First-principles data

We ran BEEF-vdW on rescaled rev-vdW-DF2 geometries on substitutional S at a lattice site 0.7 Å below the stepped Mo(321) surface (remark: the same calculation in rev-vdW-DF2 missed its lab check on pure metals) and found that its ΔE for host + H2S(g) → host with S replacing one Mo + H2(g) + Mo(s) is -1.32 eV and its segregation energy relative to the equivalent site 4.0 Å below the surface (negative if this site is favored) is -2.80 eV.